Simulation summary

Formula	Space group	System	Method	Result
NaGaSb	C2/m	on the lattice of NaGaAs	DFT-PBEsol	mean NN distance 2.626 Å; ⟨d⟩ from the Sb site to its 7 NNs 2.807 Å
K4InBrCl4	Cm	biaxially strained by +2.4% in the (001) plane, cell otherwise fixed	DFT (r2SCAN)	mean NN distance 3.174 Å; shortest In nearest-neighbour distance 3.200 Å; longest In–X distance (X = first-shell neighbor) 3.322 Å
PbZn2SnS4	Pmmm	cell parameters taken from PbCd2SnS4	DFT (r2SCAN)	mean NN distance 2.813 Å; ⟨d⟩ from the Zn site to its 6 NNs 2.839 Å
Y3PdIn5	P-62m	+1.5% [1-100] uniaxial strain, lateral dimensions fixed	DFT (r2SCAN)	mean NN distance 2.929 Å; shortest Y nearest-neighbour distance 3.003 Å; longest Y–X distance (X = first-shell neighbor) 3.521 Å
MgGa	C2/m	+1.6% [001] uniaxial strain, lateral dimensions fixed	DFT (r2SCAN)	mean NN distance 2.855 Å; shortest Mg nearest-neighbour distance 2.890 Å; longest Mg–X distance (X = first-shell neighbor) 3.319 Å
TaPdTe4	Cm	cell parameters taken from VPdTe4	r²SCAN+rVV10	mean NN distance 2.696 Å; ⟨d⟩ from the Ta site to its 6 NNs 2.784 Å
Ruddlesden-Popper strontium orthotitanate	-	+1.5% [110]/[001] shear strain	hybrid DFT (HSE06)	mean NN distance 2.106 Å; shortest Ti nearest-neighbour distance 1.942 Å; longest Ti–X distance (X = first-shell neighbor) 1.976 Å
Hf2Ti3CN4	I4mm	biaxially strained by -3% in the (110) plane, cell otherwise fixed	DFT-PBEsol	mean NN distance 2.057 Å; shortest C nearest-neighbour distance 2.033 Å; longest C–X distance (X = first-shell neighbor) 2.180 Å
NaSnF2Br	P21/m	on the lattice of NaSnF2Cl	hybrid DFT (HSE06)	mean NN distance 2.324 Å; ⟨d⟩ from the Br site to its 9 NNs 3.171 Å
InFeGaF6	C2	+−+− spin arrangement	DFT-PBEsol	mean NN distance 2.018 Å
RhCo4Ga5	P4/mmm	+1% [001] uniaxial strain, lateral dimensions fixed	DFT-PBEsol	mean NN distance 2.484 Å; shortest Ga nearest-neighbour distance 2.468 Å; longest Ga–X distance (X = first-shell neighbor) 3.159 Å
SrPd2CdAl	I-4m2	cell parameters taken from SrPd2GaAl	DFT (r2SCAN)	mean NN distance 2.731 Å; ⟨d⟩ from the Cd site to its 4 NNs 2.594 Å
Rb2MnCl6	Fm-3m	spins tetrahedral	DFT-PBEsol	mean NN distance 2.528 Å
CoPtPdNi5	P4/mmm	+1% [110] uniaxial strain, lateral dimensions fixed	DFT-PBEsol	mean NN distance 2.475 Å; shortest Ni nearest-neighbour distance 2.435 Å; longest Ni–X distance (X = first-shell neighbor) 2.620 Å
Gd2AgZn	P4/mmm	biaxially strained by +2% in the (001) plane, cell otherwise fixed	DFT-PBEsol	mean NN distance 3.120 Å; shortest Zn nearest-neighbour distance 3.106 Å; longest Zn–X distance (X = first-shell neighbor) 3.106 Å
InGa4P2As3	Imm2	cell parameters taken from InGa4P2Sb3	DFT (r2SCAN)	mean NN distance 2.530 Å; ⟨d⟩ from the As site to its 4 NNs 2.615 Å
GaAl4B3As8	Cm	cell parameters taken from GaAl4B3P8	DFT (r2SCAN)	mean NN distance 2.138 Å; mean first-shell distance at the As site 2.177 Å
Ac2HfN2Se2	I4/mmm	cell parameters taken from Ac2HfN2S2	hybrid DFT (HSE06)	mean NN distance 2.484 Å; mean first-shell distance at the Se site 2.695 Å
Fe2Cr3O12	P21/c	cell parameters taken from Fe2Se3O12	DFT (r2SCAN)	mean NN distance 1.673 Å; ⟨d⟩ from the Cr site to its 4 NNs 1.638 Å
Pb3O4 (lead(II,IV) oxide)	Pbam	+1% [100] uniaxial strain, lateral dimensions fixed	hybrid DFT (HSE06)	mean NN distance 2.204 Å; shortest O nearest-neighbour distance 2.143 Å; longest O–X distance (X = first-shell neighbor) 2.495 Å
HfMoS3Te	P3m1	cell parameters taken from HfZrS3Te	r²SCAN+rVV10	mean NN distance 2.580 Å; ⟨d⟩ from the Mo site to its 6 NNs 2.518 Å
C6H23N3NiO7Se	P-1	cell parameters taken from C6H23N3NiO7S	rVV10	mean NN distance 1.158 Å; ⟨d⟩ from the Se site to its 4 NNs 1.687 Å
Hf3Ti5C4S2O2	Pm	on the lattice of Hf3Zr5C4S2O2	DFT-PBEsol	mean NN distance 2.261 Å; mean first-shell distance at the Ti site 2.298 Å
2H-aluminum phosphide	-	biaxially strained by -2.25% in the (0001) plane, cell otherwise fixed	DFT-PBEsol	mean NN distance 2.327 Å; shortest P nearest-neighbour distance 2.327 Å; longest P–X distance (X = first-shell neighbor) 2.349 Å
FeCo7	Fm-3m	biaxially strained by +2% in the (001) plane, cell otherwise fixed	DFT-PBEsol	mean NN distance 2.482 Å; shortest Fe nearest-neighbour distance 2.482 Å; longest Fe–X distance (X = first-shell neighbor) 2.506 Å
Fe5Te8	C2/m	cell parameters taken from V5Te8	DFT-PBEsol	mean NN distance 2.579 Å; mean first-shell distance at the Fe site 2.766 Å
K4Sn4As2SbP	Cm	cell parameters taken from K4Pb4As2SbP	DFT (r2SCAN)	mean NN distance 2.962 Å; ⟨d⟩ from the Sn site to its 3 NNs 2.817 Å
Zr3S3Se2Te	P3m1	cell parameters taken from Ti3S3Se2Te	rev-vdW-DF2	mean NN distance 2.614 Å; mean first-shell distance at the Zr site 2.578 Å
δ-Pd2Al3	P-3m1	+2% [1-100] uniaxial strain, lateral dimensions fixed	DFT (r2SCAN)	mean NN distance 2.537 Å; shortest Al nearest-neighbour distance 2.527 Å; longest Al–X distance (X = first-shell neighbor) 3.092 Å
CuTa2O6	P42/mnm	-4.5% uniaxial strain along [110], other dimensions held	DFT (r2SCAN)	mean NN distance 1.957 Å; shortest Cu nearest-neighbour distance 1.937 Å; longest Cu–X distance (X = first-shell neighbor) 2.140 Å
HgGa4As4S	R3m	biaxially strained by +2.4% in the (10-10) plane, cell otherwise fixed	hybrid DFT (HSE06)	mean NN distance 2.464 Å; shortest Hg nearest-neighbour distance 2.601 Å; longest Hg–X distance (X = first-shell neighbor) 2.656 Å
Ca4Rh2Au2CN	I4/mmm	on the lattice of Sr4Rh2Au2CN	DFT (r2SCAN)	mean NN distance 2.477 Å; ⟨d⟩ from the Ca site to its 2 NNs 2.703 Å